| Formula | Symmetry | System | Method | Remark | Isotropic ⁵⁵Mn HFC a_iso [MHz] | ⁵⁵Mn dipolar HFC constant (A∥ − A_iso)/2 [MHz] |
|---|---|---|---|---|---|---|
| alpha-Al2O3 | R-3c | Mn on Al's site, charge +1, spin 3/2, about C3 symmetry, nucleus: Mn with 6 O at 1.87 to 1.92 Å, part of the defect and with the most spin | PBEsol on HSE06 geometries | transition-metal guests' couplings missed their lab check; the orbital term is left out, and may be large | -117 | 0.75 |
| Si | - | Ga–Mn complex (Ga_{Si}–Mnᵢ), charge 0, spin 2, about Cs symmetry, nucleus: Mn with 9 Si at 2.45 to 2.80 Å and 1 Ga at 2.49 Å, part of the defect and with the most spin | PBEsol on HSE06 geometries | transition-metal guests' couplings missed their lab check; the orbital term is left out, and may be large | -78.8 | -8.47 |
| diamond (carbon) | - | Mn on a lattice site, charge 0, spin 1/2, about D2d symmetry, nucleus: Mn with 12 C at 1.76 to 2.57 Å, part of the defect and with the most spin | PBEsol on HSE06 geometries | transition-metal guests' couplings missed their lab check; the orbital term is left out, and may be large | -43.1 | 124 |
| GaN | - | Cd–Mn complex (Cd_{Ga}–Mn_{Ga}), charge -1, spin 2, about Cs symmetry, nucleus: Mn with 4 N at 1.87 to 2.01 Å, part of the defect and with the most spin | PBEsol on HSE06 geometries | transition-metal guests' couplings missed their lab check; the orbital term is left out, and may be large | -84.0 | -17.5 |
| cubic yttrium sesquioxide | Ia-3, no. 206 | Mn substitutional on Y, charge -1, spin 5/2, on the Y site with 6 O at a mean 2.28 Å, about S6 symmetry, nucleus: Mn with 6 O at 2.30 Å, part of the defect and with the most spin | HSE06 | transition-metal guests' couplings missed their lab check; the orbital term is left out, and may be large | -160 | -1.57 |
| InGaZnO₄ | P2/m, monoclinic | Mn substituting for Ga (Mn_{Ga}), Ga and Zn ordered in rows, charge -1, spin 5/2, about Cs symmetry, nucleus: Mn with 5 O at 2.06 to 2.27 Å, part of the defect and with the most spin | HSE06 | transition-metal guests' couplings missed their lab check; the orbital term is left out, and may be large | -149 | 0.78 |